## gas-phase dissociative electron attachment e⁻ + APTES → CH3CH2OSi(CH2CH2CH2)(OCH2CH3)2 + NH2⁻, parent molecule: (3-aminopropyl)triethoxysilane
B2GP-PLYP-D3(BJ)//ωB97X-D3(BJ) results
remark: not checked against measurements
reaction threshold energy from thermochemistry at 0 K: 2.90 eV

## clean iridium (111) surface, ordered monolayer of the thiol C8H18S (R-SH → RS* + ½ H2, R = octyl), areal density 3.93 nm⁻², 1-molecule supercell
r²SCAN+rVV10 on rev-vdW-DF2 geometries results
remark: this kind of calculation missed its lab check; such changes were mostly too negative
change in work function after coating (Δφ): -1.97 eV

## Si(100)-(2×1), with one OH and one H on each dimer, and every OH on the same side of the row, Al atom (in AlCl; bonded to Cl, and to 2 O of the surface) of the adsorbed product of the step O-H* + O-AlCl2* → (O)2AlCl* + HCl (earlier: AlCl3 monomer binds at O-H and loses Cl as HCl), coverage 0.85 per nm²
HSE06 ΔSCF on r²SCAN+rVV10 geometries results
remark: its lab check passed, but had no case like this; its calibration, in a metal, may not carry over; the product may have lower forms
Al 2p3/2 BE (vs. E_vac of the adsorbate-free surface, one-point calibration to experiment): 79.90 eV

## BBr₃ + SiH₃N(CH₃)₂ → BBr₂N(CH₃)₂ + SiH₃Br (gas-phase ligand exchange)
transition-state theory with Eckart tunneling on ωB97M-V//ωB97X-D3(BJ) results
remark: not checked against measurements; overstated, as the saddle lies below the reactants
log10 of the high-pressure-limit rate constant (cm³ molecule⁻¹ s⁻¹) at 100 °C: -11.4
log10 of the high-pressure-limit rate constant (cm³ molecule⁻¹ s⁻¹) at 200 °C: -12.4
log10 of the high-pressure-limit rate constant (cm³ molecule⁻¹ s⁻¹) at 300 °C: -13.0
log10 of the high-pressure-limit rate constant (cm³ molecule⁻¹ s⁻¹) at 400 °C: -13.4

## O at the Σ3(112)[11̄0] symmetric tilt GB in fcc Rh, interstitial solute, areal density 5.65 nm⁻²
r²SCAN + Landauer transport results
remark: this method missed its lab check on pure metals' clean boundaries; the solute changed the boundary's structure; the functionals differ widely on the added resistance; may not be converged
change in specific resistance relative to the clean grain boundary: 0.075 fΩ m²
Sharvin-corrected specific resistance: 0.442 fΩ m²
mean reflection coefficient for electrons: 50.6 %
area-normalized Landauer conductance: 1.145 ×10¹⁵ S/m²

## gas-phase ligand exchange Pt(MeCp)(CH3)3 + Al(CH3)3 → Pt(CH3)4 + Al(MeCp)(CH3)2
r²SCAN-D4//ωB97X-D3(BJ) results
remark: not checked against measurements; DFT didn't confirm the whole path
H(TS) − ΣH(isolated starting reactants) at 298 K for step 1 of 2 on the singlet path: 39.6 kJ/mol

## SiO₂ (amorphous, 4.1 surface OH per nm²), F atom (bonded to Si) of intact adsorbed SiF2, coverage 0.69 × 10¹⁴ cm⁻²
r²SCAN+rVV10 results
remark: one small patch, and a learned potential made the glass; the surface is metastable, as it has a lower form; at best metastable, as a reacted form is lower
bond length d(F-Si): 1.63 Å
z − z(top heavy atom of the adsorbate-free surface): 1.4 Å

## amorphous In-Ga-Zn oxide (In:Ga:Zn = 3:1:2), In atom (bonded to 5 O at 2.04 to 2.21 Å), defect-free, quenched sample 3
r²SCAN with semicore states results
remark: such values missed their lab check, which had only other elements; a learned potential made the glass; the sign means little, as η is near 1
QCC C_Q for In-115: -301 MHz

## clean Ge(100)-p(2×2) surface with asymmetric dimers, C atom (in C9H24HfN3; bonded to 3 H and N; one of 3 alike) of the adsorbed product of the step Hf(NEtMe)4 → Hf(NEtMe)3* + NEtMe*, coverage 0.78 × 10¹⁴ cm⁻²
HSE06 ΔSCF on r²SCAN+rVV10 geometries results
remark: its lab check passed, but had no case like this; the product may have lower forms
C 1s BE (vs. E_vac of the adsorbate-free surface, one-point calibration to experiment): 290.54 eV

## polar orthorhombic (Pca21) ZrO₂ with Ba on 9.38% of the cation sites and compensating vacancies on 4.69% of the O sites, fully relaxed Zr₂₉Ba₃O₆₁ supercell, one special quasi-random structure
GGA-PBEsol results
remark: the polar phase is strongly distorted
mean static relative permittivity at constant strain: 29.6
clamped static relative permittivity along a (long axis): 26.7
static dielectric constant along b at fixed strain: 29.1
static dielectric constant along the polar c axis at fixed strain: 33.0

## a-InGaZnO₄ (low density, 5.24 g/cc), Ga atom (neighbours O at 1.82, 1.85 and 1.86 Å; nearest metal Zn at 3.05 Å; 3.14 Å from the defect) with the most spin in its sphere at an O vacancy (charge +1; the missing O was bonded to 2 In and 1 Ga; nearest metals In at 2.4 Å, In at 2.5 Å, Ga at 3.1 Å, Ga at 3.1 Å and In at 3.5 Å)
HSE06 on r²SCAN geometries results
remark: not checked against measurements; a learned potential made the glass; this method's Ga and In couplings were 30 to 70% too small in two measured radicals; the isotropic part lacks core polarization; this form is never the stable one in HSE06
a_iso for ⁶⁹Ga: 1997 MHz
⁶⁹Ga principal hyperfine coupling (smallest in magnitude): 1924 MHz
principal value of A(⁶⁹Ga) with the second-largest magnitude: 1927 MHz
⁶⁹Ga hyperfine tensor eigenvalue of greatest magnitude: 2139 MHz

## gas-phase abstraction Ir(acac)(CO)2 + CH3 → Ir(CH3C(O)CHC(CH2)O)(CO)2 + CH4, acac: acetylacetonate
ωB97M-V//ωB97X-D3(BJ) results
remark: this method missed its lab check on activation energies
activation enthalpy at 298 K relative to the separated reactants on the doublet surface: 39.1 kJ/mol

## AlI + O channel of gas-phase AlOI dissociation
r²SCAN-D4//ωB97X-D3(BJ) results
remark: not checked against measurements
BDE(0 K): 4.66 eV

## gaseous FeCp(NH2), name: amido(cyclopentadienyl)iron
r²SCAN-D4//ωB97X-D3(BJ) results
remark: not checked against measurements
vertical ionization potential: 7.07 eV
vertical first electron affinity: 0.51 eV
electron affinity E(optimized neutral) − E(optimized anion): 0.60 eV
E(neutral) − E(anion) at the anion's equilibrium geometry: 0.77 eV

## HfSiO4 (I41/amd), vacancy of O, charge +1, spin 1/2, about Cs symmetry, nucleus: Hf with 7 O at 2.06 to 2.22 Å, 3.12 Å from the atom with the most spin
r²SCAN on HSE06 geometries results
remark: this charge is never the stable one; the isotropic part lacks core polarization
¹⁷⁷Hf Fermi contact hyperfine interaction: -8.68 MHz
¹⁷⁷Hf anisotropic hyperfine parameter b (A∥ = a + 2b): 1.68 MHz

## near-interface Ge dangling bond with three Ge back-bonds at GeO₂/Ge(001), 0.9 Å into the Ge from interface 1, total charge 0, reaction: Ge• + H2 → Ge-H + H
HISS + transition-state theory with a kT/h prefactor results
remark: one path at one site in one model; not checked against measurements
log10 of the forward rate constant (s⁻¹) from the ZPE-corrected barrier at 125 °C: -3.0
log10 of the forward rate constant (s⁻¹) from the ZPE-corrected barrier at 400 °C: 3.7

## interstitial O at the Σ9 (221)[1-10] symmetric tilt grain boundary in CsCl-type RuAl, 1.25 solute atoms per nm²
PBEsol + Landauer transport results
remark: the same calculation in r2SCAN missed its lab check on pure metals' clean boundaries; may not be converged
change in specific resistance relative to the clean grain boundary: 0.135 fΩ m²
Sharvin-corrected specific resistance: 0.954 fΩ m²
mean reflection coefficient for electrons: 56.8 %
area-normalized Landauer conductance: 0.5951 ×10¹⁵ S/m²

## amorphous indium-zinc oxide (1:3 In:Zn), O atom (bonded to 2 In and 2 Zn at 1.93 to 2.25 Å), defect-free, melt-quenched sample 1
r²SCAN results
remark: such values missed their lab check; a learned potential made the glass; the sign means little, as η is near 1
¹⁷O quadrupole coupling constant (C_Q): -2.06 MHz
quadrupolar asymmetry parameter η_Q: 0.96

## wurtzite AlN doped with 8.33% Sc on the cation sites, (0001) film, -1% biaxial strain, Al₄₄Sc₄N₄₈ SQS cell, homogeneous polarization switching via the h-BN-like structure
r²SCAN+rVV10 results
remark: not checked against measurements
polarization switching barrier: 460.4 meV per formula unit
relative energy of the reversed state (initial state = 0, dopants not redistributed): 0.0 meV per formula unit

## α-AlF₃(011̄2) with a single AlF₃ ad-unit, reaction Al* + F* + H2(g) → AlH* + HF(g) at the added Al atom (originally bonded to 5 F), surface area of 1.92 nm² per cell
rev-vdW-DF2//r²SCAN+rVV10 results
remark: not checked against measurements
ligand-uptake reaction energy: 1.61 eV

## aqueous cleavage of the Si-Si bond of SiH(NH2)2-SiH3 (a cluster model of silicon-rich nitride) by HF2⁻, 3 added explicit waters, c(etchant) = 1 mol/L, along the associative path
ωB97M-V/SMD//B3LYP-D4 results
remark: this method missed its lab check; probably overstates the barrier, as another protonated group would leave first
Gibbs energy of activation at 25 °C taken as the largest increase from the reactants or any preceding minimum: 55.8 kJ/mol
decadic logarithm of the Eyring–Polanyi rate per bond in s⁻¹ at 25 °C with etchant at 1 mol dm⁻³: 3.0

## 2H-molybdenum diselenide, point defect Cr_Mo
r²SCAN+rVV10 with HSE06 band edges results
remark: a lower state may be missing; less sure for a partly filled d or f shell; this method missed its lab check
(0/−) acceptor level above the valence band: 0.94 eV
(0/−) acceptor level below the conduction band: 0.45 eV

## amorphous mixed oxide of indium, gallium and zinc in the atomic proportions 3:1:1, O atom (bonded to 3 In and 1 Zn; 2.75 Å from the defect) at interstitial H (charge -1; as a hydroxyl; nearest metals Zn at 2.5 Å, Ga at 2.5 Å, Zn at 2.5 Å, In at 2.6 Å and In at 2.8 Å)
r²SCAN results
remark: not checked against measurements; a learned potential made the glass; it may ionize in a larger cell; metals trap two of the electrons, and in HSE06 such forms are almost never as stable as charge +1; includes a lasting rearrangement of the glass; without the cell's charged background, about 0.2 eV higher per unit of positive charge; with the core hole its sign may differ
initial-state O 1s core-level shift (CLS) from the mean O binding energy in the defect-free film: 0.09 eV
defect-induced initial-state shift in the O 1s binding energy of the same atom: -0.12 eV

## gaseous Al(allyl)Me2⁻, doublet, anion of: (allyl)dimethylaluminium
ωB97X-D3(BJ) results
remark: the ion is at best metastable
shortest distance from the central aluminum atom to a ligand carbon atom: 2.007 Å
maximum centre-to-ligand Al–C distance: 2.307 Å
C-Al-C bond angle: 111 deg
smallest C-Al-allyl angle: 116 degrees
largest C-Al-allyl angle: 133 degrees